* D03 LaMg3: r²SCAN density of states within about 0.2 eV of the Fermi energy 0.455 states/eV per atom, mean Fermi speed 6.092 10⁵ m/s
* O4 Sc1 Ta1 (space group I-4m2), uniaxially strained by +1.5% along [100]: PET-OMat-S (machine-learned potential) ΔE vs. the undeformed cell 2.647 meV per atom, uniaxial normal stress (compression negative) 4.242 GPa
* Al1 As1 Ni2 (space group Pmn21), (001) in-plane biaxial strain of -0.8%: LDA density of states within about 0.2 eV of the Fermi energy 0.288 states/eV per atom, ΔE vs. the undeformed cell 1.255 meV per atom, average of the two in-plane principal stresses (tension taken as positive) -2.034 GPa
* Co1 Hf4 Ir3 Sb4 (space group P-43m), uniaxially strained by +3% along [111]: r²SCAN calculated energy band gap 1.19 eV
* C2 Si1 Zr1 (space group P63mc): LDA lowest q = 0 optical phonon frequency ν_opt (minus sign if imaginary) 41.41 cm-1
* zinc-blende GaN (space group F-43m), +2.4% biaxial strain in the (110) plane, other dimensions held: GW (G0W0 from PBE) calculated energy band gap 2.37 eV; vs observed: unstrained GaN (zincblende, F-43m): band gap = 3.23 eV (direct, modulated photoreflectance)
* Ge1 N4 Si2 (space group Imma): GGA-PBEsol longest center-to-vertex distance in the Si coordination polyhedron 1.914 Å
* As2 Au1 Cu3 (space group P-4m2): WC density of states within about 0.2 eV of the Fermi energy 0.358 states/eV per atom
* Mo3 Te8 W1 (space group Pmm2), (010) in-plane biaxial strain of +1%: PBE0@PBE calculated energy band gap 1.77 eV
* Cd3 S2 Se1 (space group R3): r²SCAN direction-averaged hole mass mh (harmonic mean) 0.358 m_0
* LaYAl2O6 (space group P4/mmm): GGA-PBE (remark: doubtful) direction-averaged hole mass mh (harmonic mean) 0.861 m_0
* BaSrTi2O6 (space group Cm), +0.8% biaxial strain in the (010) plane: GGA-PBEsol (remark: doubtful) direction-averaged hole mass mh (harmonic mean) 1.270 m_0